DFT results

Compound	Symmetry	Method	Bulk modulus K [GPa]	experiment
NaHf₂BO₂	P3̄m1, trigonal	r2SCAN	128	-
Nb₂CuC MAX phase	-	PBEsol	194	-
K₂ZrSb₂Se₆	C2/m, monoclinic	r2SCAN+rVV10	33	-
trisilicon tetranitride (Si₃N₄)	P2/m, monoclinic	r2SCAN	172	Si3N4 (β, P63/m): bulk modulus = 236 GPa
MnPdO₄	P2/m, monoclinic	r2SCAN+U	220	-
KY₂CuO₄	P3̄m1, trigonal	r2SCAN+U	100	-
CsLiCu2Se3	P42/mmc	r2SCAN	44	-
trizinc bis(orthophosphate) (Zn₃(PO₄)₂)	R3̄m, rhombohedral	PBEsol	158	-
GeSbPSe	R3m, rhombohedral	r2SCAN+rVV10	34	-
Fe₂Cr₃O₁₂	P2₁/c, monoclinic	r2SCAN	27	-
Ta₃Ru	Fm3̄m, cubic	r2SCAN	239	-
bismuth iodate sulfate (Bi(IO₃)(SO₄))	P2₁/c, monoclinic	r2SCAN	50	-
Bi₃Rh₃O₁₁	Pn3̄, cubic	PBEsol	154	-
Li₂CaSi	Fm3̄m, cubic	r2SCAN	43	-
GaAl₂BO₆	Pna2₁, orthorhombic	r2SCAN	222	-
K₄Sr₂₈Sn₁₁Bi₂₈	P222, orthorhombic	r2SCAN+rVV10	27	-